formula & space group & system & method & remark & result \\
\hline
Pt$_{8}$Ta & I4/mmm & - & EAM (force field) & - & softest optical mode frequency at q = 0 (negative if unstable) 76.52 1/cm \\
epsilon-FeSi-type NiSi & - & biaxially strained by -3% in the (001) plane & DFT-PBEsol & - & softest optical mode frequency at q = 0 (negative if unstable) 89.00 1/cm \\
AgYSSe & Cmm2 & +1.5% [010] uniaxial strain & r²SCAN+D3(BJ)-ATM & - & softest optical mode frequency at q = 0 (negative if unstable) 32.45 1/cm \\
Ga$_{2}$Mn$_{2}$La & I4/mmm & - & MACE-MPA-0 (machine-learned potential) & not the ground state & softest optical mode frequency at q = 0 (negative if unstable) 80.43 1/cm \\
Eu2Pd4AsP3 & Amm2 & - & PET-OMat-S (machine-learned potential) & - & softest optical mode frequency at q = 0 (negative if unstable) 65.70 1/cm \\
CdNi2AuN & P4/mmm & - & PET-OMat-S (machine-learned potential) & - & softest optical mode frequency at q = 0 (negative if unstable) -37.18 1/cm \\
AuZrCl$_{6}$ & P-1 & - & rVV10 & - & softest optical mode frequency at q = 0 (negative if unstable) 53.04 1/cm \\
PdTl$_{2}$Cl$_{3}$Br & Amm2 & -1.6% [001] uniaxial strain & DFT-PBEsol & - & softest optical mode frequency at q = 0 (negative if unstable) 33.80 1/cm; average electronic part of the relative permittivity 4.326; n$_{∞}$ (orientational average) 2.080 \\
Al$_{2}$CuNi & R3m & - & DFT-HSE06 & - & softest optical mode frequency at q = 0 (negative if unstable) 93.21 1/cm \\
KBrF6 & R-3 & on the lattice of KClF6 & DFT-r2SCAN & - & softest optical mode frequency at q = 0 (negative if unstable) 85.46 1/cm; average electronic part of the relative permittivity 2.501; n$_{∞}$ (orientational average) 1.582; double refraction (n$_{e}$ − n$_{o}$) 0.036 \\
InCa$_{2}$O$_{3}$Cl & P4/nmm & - & DFT-PBEsol & - & softest optical mode frequency at q = 0 (negative if unstable) -158.8 1/cm; average electronic part of the relative permittivity 3.967; n$_{∞}$ (orientational average) 1.992 \\
VSi$_{2}$ & Fddd & - & DFT-r2SCAN & - & softest optical mode frequency at q = 0 (negative if unstable) 208.2 1/cm \\
elpasolite ScLiK$_{2}$F$_{6}$ & - & - & DFT-PBEsol & - & softest optical mode frequency at q = 0 (negative if unstable) 48.38 1/cm \\
RhIrBaO$_{6}$ & P312 & - & SevenNet-0 (machine-learned potential) & - & softest optical mode frequency at q = 0 (negative if unstable) 81.61 1/cm \\
Co3N & P6322 & +1.5% uniaxial strain along [0001], other dimensions held & MACE-MPA-0 (machine-learned potential) & - & softest optical mode frequency at q = 0 (negative if unstable) 106.6 1/cm \\
CuIn & P6$_{3}$/mmc & at 5 GPa & DFT-PBEsol & - & softest optical mode frequency at q = 0 (negative if unstable) 117.5 1/cm \\
zinc-blende CdSe & F-43m & +3% [110] uniaxial strain & SevenNet-l3i5 (machine-learned potential) & - & softest optical mode frequency at q = 0 (negative if unstable) 156.9 1/cm \\
Ga$_{2}$AuPt$_{3}$Mg$_{4}$ & C2 & - & DFT-PBEsol & - & softest optical mode frequency at q = 0 (negative if unstable) 49.94 1/cm \\
GaAlFe$_{6}$Si$_{4}$ & I4/mmm & +1.5% [001] uniaxial strain & DFT-r2SCAN & - & softest optical mode frequency at q = 0 (negative if unstable) 146.7 1/cm \\
ordered NbAs$_{0.5}$P$_{0.5}$ & Pc & shear strain of +3.6% between the [100] and [010] directions & DFT-r2SCAN & - & softest optical mode frequency at q = 0 (negative if unstable) 141.3 1/cm \\
GaPdYMg & F-43m & - & DFT-PBEsol & - & softest optical mode frequency at q = 0 (negative if unstable) 84.09 1/cm; electron mean free path λ (300 K) 3.983 nm \\
AlSe & R-3m & constrained to the AlTe lattice & HSE06+D3(BJ) & - & softest optical mode frequency at q = 0 (negative if unstable) 65.70 1/cm \\
GaMoNbSc & P4mm & biaxially strained by +0.5% in the (110) plane & PET-OMat-S (machine-learned potential) & - & softest optical mode frequency at q = 0 (negative if unstable) 119.9 1/cm \\
WVS3Se & No. 156 & - & r²SCAN+D3(BJ) & - & softest optical mode frequency at q = 0 (negative if unstable) 30.63 1/cm \\
Rh$_{2}$Pd & I4/mmm & - & DFT-PBEsol & - & softest optical mode frequency at q = 0 (negative if unstable) 140.1 1/cm; ab-plane electron-phonon resistivity at room temperature 9.167 micro-ohm cm; phonon-induced electrical resistivity in the c direction at room temperature 10.46 micro-ohm cm; λ 0.435; electron mean free path λ (300 K) 4.950 nm \\
ordered Cd$_{0.8}$Zn$_{0.2}$Se & I-4m2 & - & Stillinger-Weber (force field) & - & softest optical mode frequency at q = 0 (negative if unstable) 50.55 1/cm \\
CdAgLaAs$_{2}$ & P3m1 & - & DFT-PBEsol & - & softest optical mode frequency at q = 0 (negative if unstable) 58.43 1/cm \\
ZrSeTe & P-3m1 & - & HSE06+D3(BJ) & - & softest optical mode frequency at q = 0 (negative if unstable) 33.84 1/cm \\
Ga$_{5}$PAsSb$_{3}$ & R3m & +1.5% [11-20] uniaxial strain & DFT-r2SCAN & - & softest optical mode frequency at q = 0 (negative if unstable) 37.24 1/cm \\
BiNiIn$_{2}$AgSb & C2 & at 4 GPa & DFT-PBEsol & - & softest optical mode frequency at q = 0 (negative if unstable) 39.42 1/cm \\
Sn$_{2}$Au$_{2}$Ni & P-6m2 & - & HSE12 & - & softest optical mode frequency at q = 0 (negative if unstable) 33.26 1/cm \\
NbCuNi6 & Cmmm & at 2 GPa & DFT-PBEsol & - & softest optical mode frequency at q = 0 (negative if unstable) 95.67 1/cm \\